First-principles data

Calculations on the elementary step *SiH3F → *SiH2F + *H on tetragonal-phase MoSi2(110) with mixed Mo/Si termination with optB88-vdW//rev-vdW-DF2 (remark: not checked against measurements) yield a reaction energy for separately adsorbed reactants and products of -0.07 eV.
With r2SCAN+rVV10//rev-vdW-DF2, we obtain for CH3NCH2* → CH2NCH2* + H* on Cu(111) (remark: not checked against measurements) a reaction energy for separately adsorbed reactants and products of 0.35 eV.
With HSE06-D3(BJ)//r2SCAN+rVV10, we obtain for the reaction PH3(g) → PH2* + H* (dissociative adsorption) at the two atoms of one dimer (bare Si and bare Si) on clean Si(001)-2×1, with one Ge atom in the nearest like top site that isn't bonded to the site (2.36 nm² cell) (remark: not checked against measurements) an energy change on going from the separated reactants to the product of -2.40 eV.
Calculations on the reaction HfCl4 → HfCl3* + Cl* on F-terminated amorphous Al2O3 (7.2 F nm⁻²) (1.11 nm² cell) with optB88-vdW//r2SCAN+rVV10 (remark: not checked against measurements; one patch of a glass that a learned potential made; the slab has a lower form) yield an energy of the adsorbed products relative to the separated reactants of -1.70 eV.